DFT results

Within LDA, B1 CdO is found to have a density of states within about 0.2 eV of the Fermi energy of 0.039 states/eV per atom.
The (001) surface of Ni3Al4 in C2/m (9.0 Å film) was studied in RPBE (remark: doubtful: it includes the strain energy of another functional's geometry), where its E_surf equals 1.42 J/m².